r²SCAN+rVV10 gives scandium thiophosphate in P-1, #2 a shear modulus of 14.8 GPa, a Young's modulus (Y) of 36.9 GPa, a negative ratio of transverse to axial strain of 0.24, a mass per unit volume of 2.57 g/cm³, an inverse volume compressibility of 20.6 GPa and an elastic anisotropy index Aᵁ of 3.5.

r²SCAN gives Sr2PdPt3Al4 in P-4m2, #115 a width of the hyperbolic frequency range of 0.00 eV and a mean imaginary dielectric constant ε₂ due to interband transitions at wavelengths of 800 to 2500 nm of 42.

r²SCAN predicts that LiTlCrO4 in P6_3, #173 has a closest Cr–O contact distance of 1.64 angstrom, a closest Li–O contact distance of 1.92 angstrom and a closest Tl–O contact distance of 2.75 angstrom.

r²SCAN predicts that La2Ru3Ir in R-3m, #166 has a V/N of 19 Å³/atom.